Calculated properties

hybrid DFT (HSE06) gives Zn₃RuY₃Ge₂ [P-62m] a DOS within ~0.2 eV of EF of 0.396 states/eV per atom.
DFT (LDA) gives NiTa₇ [Pm-3] a DOS within ~0.2 eV of EF of 1.249 states/eV per atom.
LDA (VWN) gives InAl2 [I4/mmm] a DOS within ~0.2 eV of EF of 0.415 states/eV per atom and a ⟨vF⟩ of 11.67 10⁵ m/s.
DFT (r2SCAN) gives GaPt₂Fe [I4/mmm] (uniaxial strain ∥ [001]: -1%) a DOS within ~0.2 eV of EF of 0.356 states/eV per atom, a ⟨vF⟩ of 6.023 10⁵ m/s, a DOS spin polarization near EF of -43.11 % and a largest local spin magnetic moment μ_spin of 3.112 μB.
DFT (LDA) gives OsRhPtNi [Pmmm] (on the lattice of FeRhPtNi) a DOS within ~0.2 eV of EF of 1.425 states/eV per atom, a ⟨vF⟩ of 3.100 10⁵ m/s and a largest local spin magnetic moment μ_spin of 0.000 μB.
DFT-PBEsol gives V5Ga4 [I4/mmm] a DOS within ~0.2 eV of EF of 0.525 states/eV per atom.
DFT (r2SCAN) predicts that LiNi₈ [I4/mmm] has a DOS within ~0.2 eV of EF of 1.148 states/eV per atom, a DOS spin polarization near EF of -75.54 %, a G_VRH of 90.08 GPa, a Young's modulus E in the Hill approximation of 230.5 GPa, an elastic tensor component C11 of 320.1 GPa and an elastic tensor component C12 of 63.59 GPa.
DFT (r2SCAN) predicts that RhMoTi₂ [Fm-3m] (constrained to the Ti₂MoCo lattice) has a DOS within ~0.2 eV of EF of 0.831 states/eV per atom and a ⟨vF⟩ of 3.821 10⁵ m/s.
r2SCAN+rVV10 predicts that CoMn₂Si [F-43m] has a DOS within ~0.2 eV of EF of 0.823 states/eV per atom, a ⟨vF⟩ of 3.084 10⁵ m/s, a DOS spin polarization near EF of -55.20 % and a largest local spin magnetic moment μ_spin of 3.587 μB.
rev-vdW-DF2 gives ZrSe2 [R-3m] (on the lattice of TiSe2) a DOS within ~0.2 eV of EF of 0.239 states/eV per atom and a ⟨vF⟩ of 5.539 10⁵ m/s.
DFT (LDA) predicts that iron monoboride [P-6m2] has a DOS within ~0.2 eV of EF of 0.428 states/eV per atom and a ⟨vF⟩ of 3.710 10⁵ m/s.
DFT-PBEsol predicts that HfSe [P6₃/mmc] has a DOS within ~0.2 eV of EF of 0.274 states/eV per atom and a ⟨vF⟩ of 5.113 10⁵ m/s.
rev-vdW-DF2 gives Zr₃Se₅Te [R3] (-4.5% biaxial strain in (0001), no Poisson relaxation) a DOS within ~0.2 eV of EF of 0.247 states/eV per atom, an E_strain of 41.52 meV/atom and a ⟨σ∥⟩ (tension positive) of -6.028 GPa.
revTPSS gives GaCoRhTi [F-43m] (remark: not the ground state) a DOS within ~0.2 eV of EF of 0.387 states/eV per atom, a ⟨vF⟩ of 3.222 10⁵ m/s, a DOS spin polarization near EF of 94.07 % and a largest local spin magnetic moment μ_spin of 0.956 μB.
BLYP predicts that Sn₂InAu₆ [C2/m] ([100]–[010] shear strain: +0.75%) has a DOS within ~0.2 eV of EF of 0.334 states/eV per atom.
DFT (r2SCAN) predicts that iron mononitride [F-43m] (constrained to the ZnN lattice) has a DOS within ~0.2 eV of EF of 0.777 states/eV per atom, a ⟨vF⟩ of 3.874 10⁵ m/s, a DOS spin polarization near EF of -0.61 % and a largest local spin magnetic moment μ_spin of 3.533 μB.
DFT-PBEsol predicts that Cu₂Pt₂Co [P-3m1] (uniaxial strain ∥ [0001]: +1.2%) has a DOS within ~0.2 eV of EF of 0.799 states/eV per atom, a DOS spin polarization near EF of -54.30 %, a largest local spin magnetic moment μ_spin of 1.844 μB, a mL (most magnetic element) of 0.104 μB, an E_strain of 1.568 meV/atom and a longitudinal stress in uniaxial tension (+) or compression (−) of 3.273 GPa.
DFT (LDA) gives NbNaCs₂OF₅ [I4mm] (uniaxial strain ∥ [110]: -1%) a DOS within ~0.2 eV of EF of 0.542 states/eV per atom.
vdW-DF2 predicts that BaSrRu2O6 [P3m1] has a DOS within ~0.2 eV of EF of 0.718 states/eV per atom.
BLYP predicts that WLi₂NaF₆ [R-3] (remark: doubtful: the average over energy may be far from the value at the Fermi level itself, and can even change the other way) has a DOS within ~0.2 eV of EF of 1.623 states/eV per atom.
r2SCAN+SOC predicts that Cu₃Au₅ [I4mm] (at a pressure of 4 GPa) has a DOS within ~0.2 eV of EF of 0.268 states/eV per atom.
DFT (r2SCAN) predicts that Al₄Ag₂CoTa [P4/mmm] has a DOS within ~0.2 eV of EF of 0.331 states/eV per atom, a DOS spin polarization near EF of -39.74 % and a largest local spin magnetic moment μ_spin of 1.673 μB.
vdW-DF predicts that ReVSe₃Te [Pm] (-3% biaxial strain in (001), no Poisson relaxation) has a DOS within ~0.2 eV of EF of 0.377 states/eV per atom.
hybrid DFT (HSE06) predicts that NiPt₂Fe [P4/mmm] ((001) in-plane biaxial strain of -0.75%) has a DOS within ~0.2 eV of EF of 0.270 states/eV per atom, a DOS spin polarization near EF of -35.69 % and a largest local spin magnetic moment μ_spin of 3.729 μB.
DFT-PBEsol predicts that Cd₃CrTe₄ [P-43m] has a DOS within ~0.2 eV of EF of 0.661 states/eV per atom, a DOS spin polarization near EF of 100 % and a largest local spin magnetic moment μ_spin of 3.638 μB.
DFT (r2SCAN) predicts that SrCaAu2Ga2 [P-3m1] (-3% uniaxial strain along [0001]) (remark: doubtful: the k-mesh, or the interpolation on it, may be too coarse) has a DOS within ~0.2 eV of EF of 0.516 states/eV per atom.
hybrid DFT (HSE06) predicts that Cu2ZnSi2 [C2/m] (-2% biaxial strain in the (001) plane) has a DOS within ~0.2 eV of EF of 0.221 states/eV per atom and a ⟨σ∥⟩ (tension positive) of -3.701 GPa.
DFT (r2SCAN) gives Ta₂Se₅ [Cmmm] a DOS within ~0.2 eV of EF of 0.569 states/eV per atom.
DFT-PBEsol gives NbRuCo2 [I4/mmm] a DOS within ~0.2 eV of EF of 0.841 states/eV per atom and a ⟨vF⟩ of 3.090 10⁵ m/s.
hybrid DFT (HSE06) predicts that RhPt8 [I4/mmm] (-1.5% uniaxial strain along [001]) has a DOS within ~0.2 eV of EF of 1.402 states/eV per atom, an E_strain of 0.720 meV/atom and a longitudinal stress in uniaxial tension (+) or compression (−) of -1.265 GPa.
DFT (LDA) predicts that Ga₂In₂AsSb₃ [R-3m] (uniaxial strain ∥ [0001]: -0.75%) (remark: doubtful) has a DOS within ~0.2 eV of EF of 0.589 states/eV per atom.
DFT-PBEsol predicts that HgSnAs2 [Cm] (remark: doubtful: it relaxed to a cell whose proportions differ from the given one's by over 8%) has a DOS within ~0.2 eV of EF of 0.224 states/eV per atom and a ⟨vF⟩ of 4.495 10⁵ m/s.